Simulation summary

Formula	Symmetry	Theory	Result
RbGaAl2Cl8	R-3, No. 148	r²SCAN+rVV10	principal component of the electric field gradient at the rubidium site -1.95 ×10²¹ V/m²; (V_xx − V_yy)/V_zz at the Rb site 0.00; modulus of the rubidium nuclear quadrupole coupling e²Qq/h 6.30 MHz; highest ν_NQR(Rb) 3.15 MHz; principal component of the electric field gradient at the gallium site -0.034 ×10²¹ V/m²; (V_xx − V_yy)/V_zz at the Ga site 0.00
La2Ni4GaAl	P-3m1	r²SCAN	principal component of the electric field gradient at the lanthanum site -9.73 ×10²¹ V/m²; (V_xx − V_yy)/V_zz at the La site 0.00; modulus of the lanthanum nuclear quadrupole coupling e²Qq/h 48.5 MHz; highest ν_NQR(La) 10.4 MHz; principal component of the electric field gradient at the gallium site 11.6 ×10²¹ V/m²; (V_xx − V_yy)/V_zz at the Ga site 0.00
SrGa2Al6	P4/mmm	r²SCAN	principal component of the electric field gradient at the strontium site 1.77 ×10²¹ V/m²; (V_xx − V_yy)/V_zz at the Sr site 0.00; modulus of the strontium nuclear quadrupole coupling e²Qq/h 13.1 MHz; highest ν_NQR(Sr) 2.18 MHz; principal component of the electric field gradient at the gallium site 0.60 ×10²¹ V/m²; (V_xx − V_yy)/V_zz at the Ga site 0.00
CsRb3In2I6	C2/m, No. 12	r²SCAN+rVV10	principal component of the electric field gradient at the cesium site -1.94 ×10²¹ V/m²; (V_xx − V_yy)/V_zz at the Cs site 0.16; modulus of the cesium nuclear quadrupole coupling e²Qq/h 0.161 MHz; highest ν_NQR(Cs) 0.034 MHz; principal component of the electric field gradient at the indium site -0.56 ×10²¹ V/m²; (V_xx − V_yy)/V_zz at the In site 0.76
AcRuIrGe2	I-4m2, No. 119	r²SCAN	principal component of the electric field gradient at the germanium site 6.91 ×10²¹ V/m²; (V_xx − V_yy)/V_zz at the Ge site 0.35; modulus of the germanium nuclear quadrupole coupling e²Qq/h 32.7 MHz; highest ν_NQR(Ge) 5.40 MHz
NaSr2BiO	P4/mmm, No. 123	r²SCAN+rVV10	principal component of the electric field gradient at the oxygen site 2.00 ×10²¹ V/m²; (V_xx − V_yy)/V_zz at the O site 0.00; modulus of the oxygen nuclear quadrupole coupling e²Qq/h 1.24 MHz; highest ν_NQR(O) 0.371 MHz
ZrCoPt2	P4/mmm, No. 123	r²SCAN	principal component of the electric field gradient at the zirconium site -2.49 ×10²¹ V/m²; (V_xx − V_yy)/V_zz at the Zr site 0.00; modulus of the zirconium nuclear quadrupole coupling e²Qq/h 10.6 MHz; highest ν_NQR(Zr) 3.19 MHz; principal component of the electric field gradient at the cobalt site 3.85 ×10²¹ V/m²; (V_xx − V_yy)/V_zz at the Co site 0.00
La5Cu2Ag5	C2/m, No. 12	r²SCAN	principal component of the electric field gradient at the copper site 5.26 ×10²¹ V/m²; (V_xx − V_yy)/V_zz at the Cu site 0.55; modulus of the copper nuclear quadrupole coupling e²Qq/h 28.0 MHz; highest ν_NQR(Cu) 14.7 MHz
Pd9InBi2	P4/mmm, No. 123	r²SCAN	principal component of the electric field gradient at the indium site 0.00 ×10²¹ V/m²; principal component of the electric field gradient at the bismuth site 4.11 ×10²¹ V/m²; (V_xx − V_yy)/V_zz at the Bi site 0.00; modulus of the bismuth nuclear quadrupole coupling e²Qq/h 41.9 MHz; highest ν_NQR(Bi) 6.98 MHz
Sr2LaNi9	R-3m, No. 166	r²SCAN	principal component of the electric field gradient at the strontium site -1.18 ×10²¹ V/m²; (V_xx − V_yy)/V_zz at the Sr site 0.00; modulus of the strontium nuclear quadrupole coupling e²Qq/h 8.73 MHz; highest ν_NQR(Sr) 1.45 MHz; principal component of the electric field gradient at the lanthanum site 12.7 ×10²¹ V/m²; (V_xx − V_yy)/V_zz at the La site 0.00
Co3Ge	P63/mmc, No. 194	r²SCAN	principal component of the electric field gradient at the cobalt site 5.35 ×10²¹ V/m²; (V_xx − V_yy)/V_zz at the Co site 0.92; modulus of the cobalt nuclear quadrupole coupling e²Qq/h 54.3 MHz; highest ν_NQR(Co) 10.6 MHz; principal component of the electric field gradient at the germanium site -1.26 ×10²¹ V/m²; (V_xx − V_yy)/V_zz at the Ge site 0.00
Zr6TiSb2	P-62m, No. 189	r²SCAN	principal component of the electric field gradient at the titanium site 1.64 ×10²¹ V/m²; (V_xx − V_yy)/V_zz at the Ti site 0.00; modulus of the titanium nuclear quadrupole coupling e²Qq/h 9.78 MHz; highest ν_NQR(Ti) 2.09 MHz; principal component of the electric field gradient at the antimony site 2.92 ×10²¹ V/m²; (V_xx − V_yy)/V_zz at the Sb site 0.00
LaMoMnSi2	I-4m2, No. 119	r²SCAN	principal component of the electric field gradient at the silicon site -2.86 ×10²¹ V/m²; (V_xx − V_yy)/V_zz at the Si site 0.86
Sr2Ag4Zn3Al	P-4m2, No. 115	r²SCAN	principal component of the electric field gradient at the strontium site 1.27 ×10²¹ V/m²; (V_xx − V_yy)/V_zz at the Sr site 0.35; modulus of the strontium nuclear quadrupole coupling e²Qq/h 9.33 MHz; highest ν_NQR(Sr) 1.54 MHz; principal component of the electric field gradient at the aluminum site -1.09 ×10²¹ V/m²; (V_xx − V_yy)/V_zz at the Al site 0.00
C8H10CuNS	R3, No. 146	r²SCAN+rVV10	principal component of the electric field gradient at the nitrogen site -9.18 ×10²¹ V/m²; (V_xx − V_yy)/V_zz at the N site 0.03; modulus of the nitrogen nuclear quadrupole coupling e²Qq/h 4.54 MHz; highest ν_NQR(N) 3.44 MHz; principal component of the electric field gradient at the copper site 9.79 ×10²¹ V/m²; (V_xx − V_yy)/V_zz at the Cu site 0.39
RbPO2F2	Pnma, No. 62	r²SCAN	principal component of the electric field gradient at the oxygen site 7.63 ×10²¹ V/m²; (V_xx − V_yy)/V_zz at the O site 0.21; modulus of the oxygen nuclear quadrupole coupling e²Qq/h 4.72 MHz; highest ν_NQR(O) 1.40 MHz